{"compound": "trigonal Sr₂Zn₂O₂TeS", "space_group": "P3m1, No. 156", "method": "r²SCAN + SOC", "remark": "The undoped crystal's own electrons and holes change the coefficient by 10 μV/K or more up to 10¹⁸ per cm³ at 900 K, and the second set's often at heavier doping and lower temperature too. Those values hang on the gap, and on giving electrons and holes the same relaxation time. r2SCAN usually makes a gap too narrow. HSE06 gives these bands a gap of 1.30 eV", "undoped Seebeck coefficient (a, 600 K) [μV/K]": -33, "undoped Seebeck coefficient (a, 900 K) [μV/K]": -59, "undoped Seebeck coefficient (c, 600 K) [μV/K]": -847, "undoped Seebeck coefficient (c, 900 K) [μV/K]": -596}
{"compound": "In3GaO6", "space_group": "R-3", "system": "electrons", "method": "r²SCAN + SOC", "Seebeck coefficient at 900 K (doping 1e+18 per cm³) [μV/K]": -440, "Seebeck coefficient at 900 K (doping 1e+19 per cm³) [μV/K]": -248, "Seebeck coefficient at 900 K (doping 1e+20 per cm³) [μV/K]": -92}
{"compound": "monoclinic SrBeF₄", "space_group": "P2₁/c, No. 14", "method": "r2SCAN meta-GGA", "mean on site force constant (Sr) [N/m]": 111, "mean on site force constant (Be) [N/m]": 316, "mean on site force constant (F) [N/m]": 138}
{"compound": "monoclinic Sr₂CoRuO₆", "space_group": "C2/m, No. 12", "method": "r²SCAN+U", "mean phonon frequency (Sr) [cm-1]": 128, "mean phonon frequency (Co) [cm-1]": 236, "mean phonon frequency (Ru) [cm-1]": 266, "mean phonon frequency (O) [cm-1]": 393}
{"compound": "monoclinic Na₂Sb₂(C₂O₄)F₆", "space_group": "C2/c, No. 15", "system": "holes in the valence band", "method": "HSE06 + SOC", "Seebeck coefficient at 900 K (doping 1e+18 per cm³) [μV/K]": 775, "Seebeck coefficient at 900 K (doping 1e+19 per cm³) [μV/K]": 577, "Seebeck coefficient at 900 K (doping 1e+20 per cm³) [μV/K]": 379, "Seebeck coefficient at 900 K (doping 1e+21 per cm³) [μV/K]": 183}
{"compound": "Ba2YScS5", "space_group": "Cmc21", "system": "electrons", "method": "HSE06 + SOC", "Seebeck coefficient at 900 K (doping 1e+18 per cm³) [μV/K]": -571, "Seebeck coefficient at 900 K (doping 1e+19 per cm³) [μV/K]": -374, "Seebeck coefficient at 900 K (doping 1e+20 per cm³) [μV/K]": -188, "Seebeck coefficient at 900 K (doping 1e+21 per cm³) [μV/K]": -59}
{"compound": "triclinic Ag₂W₂O₇", "space_group": "P1̄, No. 2", "system": "mobile electrons", "method": "HSE06 + SOC", "Seebeck coefficient at 600 K (doping 1e+18 per cm³) [μV/K]": -701, "Seebeck coefficient at 600 K (doping 1e+19 per cm³) [μV/K]": -502, "Seebeck coefficient at 600 K (doping 1e+20 per cm³) [μV/K]": -304, "Seebeck coefficient at 600 K (doping 1e+21 per cm³) [μV/K]": -112}
{"compound": "triclinic SrCaCr(PO₄)₂", "space_group": "P1̄, No. 2", "method": "r²SCAN+U and HSE06", "electronic permittivity": 2.89, "ionic permittivity": 5.50, "refractive index": 1.70, "birefringence": 0.046, "reflectance below the gap": 0.067, "electronic polarisability [Å³ per formula unit]": 15.2}
{"compound": "γ-GaSe", "space_group": "R3m", "system": "at 300 K", "method": "r²SCAN+rVV10", "cubic forces at classical thermal displacements percent of harmonic": 17, "four phonon percent of heat carrying phonons scattering": 10, "tunnelling percent of conductivity": 0.00}
{"compound": "LiBaAs", "space_group": "P-6m2", "system": "electrons", "method": "HSE06 + SOC", "highest power factor over relaxation time (with a coefficient of at least 100 microvolt per K, 300 K) [×10¹⁰ W/(m K² s)]": 2.8}
{"compound": "monoclinic KFeSe₂", "space_group": "C2/c, No. 15", "method": "r²SCAN+rVV10", "energy above hull [meV/atom]": 0.0, "cohesive energy [eV/atom]": 3.72, "density [g/cm³]": 3.88}
{"compound": "monoclinic YSc₂In₃Se₆", "space_group": "C2/m, No. 12", "system": "mobile electrons", "method": "r²SCAN + SOC", "remark": "The undoped crystal's own electrons and holes change the coefficient by 10 μV/K or more up to 10¹⁹ per cm³ at 600 K and up to 10²⁰ at 900 K, and the second set's often at heavier doping and lower temperature too. Those values, of which some even have their sign reversed, hang on the gap, and on giving electrons and holes the same relaxation time. r2SCAN usually makes a gap too narrow", "Seebeck coefficient at 300 K (doping 1e+18 per cm³) [μV/K]": -645, "Seebeck coefficient at 300 K (doping 1e+19 per cm³) [μV/K]": -448, "Seebeck coefficient at 300 K (doping 1e+20 per cm³) [μV/K]": -257, "Seebeck coefficient at 300 K (doping 1e+21 per cm³) [μV/K]": -89}
{"compound": "LaEr3S6", "space_group": "P21/m", "system": "at 300 K", "method": "r2SCAN meta-GGA", "lattice thermal conductivity [W/(m K)]": 3.5, "isotopically pure lattice thermal conductivity [W/(m K)]": 3.5, "lattice thermal conductivity in 100 nm grains [W/(m K)]": 2.3, "lattice thermal diffusivity [mm²/s]": 2.1, "isochoric heat capacity [MJ/(m³ K)]": 1.64, "heat capacity weighted anharmonic linewidth percent of frequency": 1.7}
{"compound": "rhombohedral Sr₆YRh(BO₃)₆", "space_group": "R3̄, No. 148", "system": "holes in the valence band", "method": "HSE06 + SOC", "remark": "The holes are so heavy that they may hop rather than move in bands, which the calculation assumes", "highest power factor over relaxation time (300 K) [×10¹⁰ W/(m K² s)]": 2.7, "highest power factor over relaxation time (600 K) [×10¹⁰ W/(m K² s)]": 2.0, "highest power factor over relaxation time (900 K) [×10¹⁰ W/(m K² s)]": 1.7}
{"compound": "C15 TaCr₂", "method": "r2SCAN meta-GGA", "remark": "without LO-TO splitting", "highest zone-center phonon frequency [cm⁻¹]": 416}
{"compound": "rhombohedral NiPt(BO₃)₂", "space_group": "R3̄, No. 148", "system": "at 300 kelvin", "method": "r²SCAN+U", "lattice thermal conductivity (a) [W/(m K)]": 36, "lattice thermal conductivity (b) [W/(m K)]": 36, "lattice thermal conductivity (c) [W/(m K)]": 20}
{"compound": "monoclinic Y₂MnCrO₆", "space_group": "P2₁/c, No. 14", "system": "at 300 kelvin", "method": "r²SCAN+U", "frequency below which heat is carried (50%) [cm-1]": 78, "frequency below which heat is carried (90%) [cm-1]": 234}
{"compound": "monoclinic SrY₂F₈", "space_group": "C2/m, No. 12", "system": "mobile electrons", "method": "HSE06 + SOC", "Seebeck coefficient at 600 K (doping 1e+18 per cm³) [μV/K]": -569, "Seebeck coefficient at 600 K (doping 1e+19 per cm³) [μV/K]": -372, "Seebeck coefficient at 600 K (doping 1e+20 per cm³) [μV/K]": -186, "Seebeck coefficient at 600 K (doping 1e+21 per cm³) [μV/K]": -59}
{"compound": "orthorhombic AgBi₂RuO₈", "space_group": "Cmmm, No. 65", "method": "r2SCAN meta-GGA", "remark": "without LO-TO splitting", "highest zone-center phonon frequency [cm⁻¹]": 647}
{"compound": "Ba3SrTa2O9", "space_group": "P-3m1", "method": "r2SCAN meta-GGA", "energy above hull [meV/atom]": 0.0, "cohesive energy [eV/atom]": 6.57, "density [g/cm³]": 7.16, "formation energy with spin-orbit coupling [eV/atom]": -3.271}
{"compound": "orthorhombic BiSeI", "space_group": "Pnma, No. 62", "method": "r²SCAN + SOC", "remark": "The undoped crystal's own electrons and holes change the coefficient by 10 μV/K or more up to 10¹⁸ per cm³ at 900 K, and the second set's often at heavier doping and lower temperature too. Those values hang on the gap, and on giving electrons and holes the same relaxation time. r2SCAN usually makes a gap too narrow. HSE06 gives these bands a gap of 1.39 eV", "undoped carriers of each sign (600 K) [per cm³]": 6.8e+15, "undoped carriers of each sign (900 K) [per cm³]": 4.3e+17}
{"compound": "anti-PbCl2-type Cs₂S", "system": "holes in the valence band", "method": "HSE06 + SOC", "Seebeck coefficient at 900 K (doping 1e+18 per cm³) [μV/K]": 805, "Seebeck coefficient at 900 K (doping 1e+19 per cm³) [μV/K]": 607, "Seebeck coefficient at 900 K (doping 1e+20 per cm³) [μV/K]": 409, "Seebeck coefficient at 900 K (doping 1e+21 per cm³) [μV/K]": 214}
{"compound": "monoclinic Ca₂B₂O₅", "space_group": "P2₁/c, No. 14", "system": "at 300 kelvin", "method": "r2SCAN meta-GGA", "lattice thermal conductivity within one 100 nm grain (a) [W/(m K)]": 3.7, "lattice thermal conductivity within one 100 nm grain (b) [W/(m K)]": 2.7, "lattice thermal conductivity within one 100 nm grain (c) [W/(m K)]": 2.4}
{"compound": "Hf3Cu4Si2", "space_group": "P-62m", "method": "r2SCAN meta-GGA", "rms displacement along one axis at 298 K (Hf) [Å]": 0.064, "rms displacement along one axis at 298 K (Cu) [Å]": 0.075, "rms displacement along one axis at 298 K (Si) [Å]": 0.065}